Calculated properties

r2SCAN ΔSCF on r2SCAN+rVV10 geometries predicts that a surface Hf atom (bonded to 6 O, and to F of the adsorbate; 1.6 Å below the adsorbate-free surface's top heavy atom) beside intact adsorbed SiMe3F on (-111)-oriented monoclinic HfO2 after surface hydroxylation (2.3 × 10¹⁴ terminal and 2.3 × 10¹⁴ bridging OH groups/cm²) (adsorbate coverage of 0.76 per nm²) (remark: its lab check passed, but had no case like this; at best metastable, as a reacted form is lower; less sure for a transition metal in a compound) has a Hf 4f7/2 relative binding energy (substrate line set to zero) of 0.36 eV, an initial-state term of ΔE_B(Hf 4f7/2) relative to the substrate line of 0.23 eV and a Hf 4f7/2 XPS shift due to final-state effects, measured from the substrate's own peak of 0.13 eV.